| Crystal | System | Theory | Remark | Result |
|---|---|---|---|---|
| individual Ni atom on free-standing graphene with a pore-6 defect (six atoms of one ring removed) and 6 O substitutionals on the rim sites | - | HSE06+rVV10 on r2SCAN+rVV10 geometries | the same calculation in r2SCAN+rVV10 missed its lab check | E_sheet + E_free atom − E_sheet+atom at the most stable site 0.79 eV; energy at the global minimum site vs. adatom on the pristine sheet -0.22 eV |
| amorphous InGaZnO4 quenched at 270 K/ps | Ga atom (neighbours O at 1.88, 1.94, 2.02 and 2.05 Å; H at 1.59 Å; nearest metal Ga at 3.02 Å; 1.59 Å from the defect) at an O vacancy holding one H (charge -1; as H on metal; the missing O was bonded to 2 In and 2 Ga; nearest metals Ga at 1.8 Å, Ga at 2.3 Å, In at 2.5 Å, Zn at 3.4 Å and In at 3.5 Å) | r2SCAN ΔSCF | not checked against measurements; a learned potential made the glass; the structure isn't a minimum in HSE06; it may ionize in a larger cell; metals trap two of the electrons, and in HSE06 such forms are almost never as stable as charge +1; includes a lasting rearrangement of the glass; without the cell's charged background, about 0.2 eV higher per unit of positive charge | core-electron binding energy shift ΔCEBE of Ga 2p from the Ga mean in the defect-free film -0.14 eV |
| gas-phase reaction Al(EtCp) → Al(CH3) + cyclo[C(CH2)CHCHCHCH] | - | transition-state theory on ωB97M-V//PBE0-D3(BJ) with Lindemann falloff | this method missed its lab check on main-group rates | log10 k(T, p) in s⁻¹ for T = 300 °C, p = 100 Pa, bath gas N2 -11.8 |
| grain-boundary F in bcc W, S3 (111)[1-10] symmetric tilt boundary | one impurity atom per 0.70 nm² | RPBE | only its sign in r2SCAN was checked against measurements | change in Griffith work of interfacial separation per solute atom (Rice-Wang, negative if embrittling), solute kept at the site where cleavage finds it -3.63 eV |